Calculated properties

With full matrix elements in PBEsol, on HSE06's bands, we obtain for 6R-PbI₂ (carriers: electrons) an electron mobility μe (full matrix elements) of 38 cm2/V·s.
Calculations on NaLiTe (#129) (carriers: electrons) with full matrix elements in PBEsol, on HSE06's bands yield an electron mobility μe (full matrix elements) of 49 cm2/V·s.
With full matrix elements in PBEsol, on HSE06's bands, we obtain for CaSnO₃ (#148) (carriers: electrons) an electron mobility μe (full matrix elements) of 150 cm2/V·s.
Calculations on cubic CdO2 (Pa-3) (carriers: electrons) with full matrix elements in PBEsol, on HSE06's bands yield an electron mobility μe (full matrix elements) of 3 cm2/V·s.
Calculations on BaCdAsI (#164) (carriers: electrons) with full matrix elements in PBEsol, on HSE06's bands yield an electron mobility μe (full matrix elements) of 240 cm2/V·s.
With full matrix elements in PBEsol, on HSE06's bands, we obtain for Sr₂OBr₂ (#72) (carriers: electrons) an electron mobility μe (full matrix elements) of 42 cm2/V·s.
With full matrix elements in PBEsol, on HSE06's bands, we obtain for tetragonal GeO₂ (carriers: electrons) an electron mobility μe (full matrix elements) of 410 cm2/V·s.
Calculations on Cd₂SiO₄ (#121) (carriers: electrons) with full matrix elements in PBEsol, on HSE06's bands yield an electron mobility μe (full matrix elements) of 66 cm2/V·s.
With full matrix elements in PBEsol, on HSE06's bands, we obtain for CaSn(BO₃)₂ (#148) (carriers: electrons) an electron mobility μe (full matrix elements) of 36 cm2/V·s.
With full matrix elements in PBEsol, on HSE06's bands, we obtain for CaCu₂S₂ (#164) an electron mobility μe (full matrix elements) of 310 cm2/V·s.